Calculated properties

Formula & Space group & Case & Method & Result \\
\hline
Ca$_{2}$SF$_{2}$ & No. 164 & - & r²SCAN & lowest zone-center optical phonon frequency (negative if imaginary) 158.1 1/cm; average high-frequency dielectric constant 3.174; polarization-averaged long-wavelength refractive index 1.781; birefringence Δn (n$_{e}$ − n$_{o}$) -0.081 \\
InAlMo2O8 & P-3m1 & +0.5% biaxial strain in the (0001) plane & r²SCAN & lowest zone-center optical phonon frequency (negative if imaginary) 33.28 1/cm; average high-frequency dielectric constant 3.486; polarization-averaged long-wavelength refractive index 1.867; birefringence Δn (n$_{e}$ − n$_{o}$) -0.094 \\
K2NiF4-type Ca2SiO4 & I4/mmm & -1% biaxial strain in the (100) plane & BEEF-vdW & lowest zone-center optical phonon frequency (negative if imaginary) 189.9 1/cm \\
RhV & No. 65 & biaxially strained by +4.5% in the (100) plane & GGA-PBEsol & lowest zone-center optical phonon frequency (negative if imaginary) 121.0 1/cm \\
ordered Sn$_{0.125}$Ge$_{0.25}$Si$_{0.625}$ & No. 156 & - & GFN1-xTB (tight binding) & lowest zone-center optical phonon frequency (negative if imaginary) 36.27 1/cm \\
wolframite-type WMgO$_{4}$ & - & biaxially strained by +1% in the (001) plane & GGA-PBEsol & lowest zone-center optical phonon frequency (negative if imaginary) 94.36 1/cm \\
GaRhLa & No. 12 & - & GGA-PBEsol & lowest zone-center optical phonon frequency (negative if imaginary) 52.53 1/cm \\
Lu$_{2}$B$_{2}$O$_{4}$SeS & No. 8 & - & r²SCAN & lowest zone-center optical phonon frequency (negative if imaginary) 75.70 1/cm; average high-frequency dielectric constant 3.857; polarization-averaged long-wavelength refractive index 1.964 \\
β-W & - & uniaxial strain ε = +0.5% along [110] & HSE & lowest zone-center optical phonon frequency (negative if imaginary) 98.92 1/cm \\
Cs$_{2}$SiP$_{2}$ & No. 72 & in the unit cell of Cs$_{2}$GeP$_{2}$ & GGA-PBEsol & lowest zone-center optical phonon frequency (negative if imaginary) 38.99 1/cm; average high-frequency dielectric constant 5.815; polarization-averaged long-wavelength refractive index 2.411 \\
SnPb$_{2}$Se$_{2}$Te & No. 156 & - & LDA & lowest zone-center optical phonon frequency (negative if imaginary) 43.89 1/cm \\
W2AlGaS8 & Cm & +4.5% shear strain between [010] and [100] & PET-OMat-S (machine-learned potential) & lowest zone-center optical phonon frequency (negative if imaginary) 78.53 1/cm \\